First-principles data

## B2MoRe in I-4m2, 1 + 1 superlattice
PBEsol results
average DOS within approximately ±0.4 eV of the Fermi level: 0.452 states/eV per atom

## AgCe2CuO2S2 in P-4m2, 1 + 1 superlattice
r²SCAN results
average DOS within approximately ±0.4 eV of the Fermi level: 0.708 states/eV per atom
spin polarization near the Fermi level: 94.92 %
max. atomic spin moment ms: 0.907 μ_B

## IrRh3 in I4/mmm
r²SCAN results
average DOS within approximately ±0.4 eV of the Fermi level: 1.194 states/eV per atom

## FeRuV2 in Pmma, 2 + 2 superlattice
PBEsol results
average DOS within approximately ±0.4 eV of the Fermi level: 1.237 states/eV per atom
spin polarization near the Fermi level: 30.52 %
max. atomic spin moment ms: 1.224 μ_B

## CrFeInY2 in Pmmm, 1 + 1 superlattice
OFR2 results
average DOS within approximately ±0.4 eV of the Fermi level: 0.960 states/eV per atom

## AgSiY in P6_3/mmc
HSE06 results
average DOS within approximately ±0.4 eV of the Fermi level: 0.267 states/eV per atom

## CoMoTa in P-4m2, 2 + 2 superlattice
MS-B86bl results
average DOS within approximately ±0.4 eV of the Fermi level: 1.094 states/eV per atom

## HfNb2 in Cmcm
r²SCAN+SOC results
average DOS within approximately ±0.4 eV of the Fermi level: 1.274 states/eV per atom

## 1T-niobium ditelluride
HSE06+D3(BJ) results
average DOS within approximately ±0.4 eV of the Fermi level: 0.480 states/eV per atom

## Ta8CuAuGa2 in P4212, 2 + 2 superlattice
r²SCAN results
average DOS within approximately ±0.4 eV of the Fermi level: 0.620 states/eV per atom

## TaPtSe3Te in P3m1
r²SCAN+D3(BJ) results
average DOS within approximately ±0.4 eV of the Fermi level: 0.338 states/eV per atom

## Ag4AuPt in P-3m1, 1 + 1 superlattice
SCAN+rVV10 results
average DOS within approximately ±0.4 eV of the Fermi level: 0.301 states/eV per atom

## AgInSe2 (silver indium selenide) in Pmn2_1
SCAN+rVV10 results
average DOS within approximately ±0.4 eV of the Fermi level: 0.072 states/eV per atom

## Li2PbPH in Cmcm
r²SCAN results
average DOS within approximately ±0.4 eV of the Fermi level: 0.095 states/eV per atom

## GePTe2Y4 in Cmmm
PBEsol results
average DOS within approximately ±0.4 eV of the Fermi level: 0.294 states/eV per atom

## ordered CaPd2Sn0.5Ge0.5Si in P4mm, 2 + 2 superlattice
PBEsol results
average DOS within approximately ±0.4 eV of the Fermi level: 0.504 states/eV per atom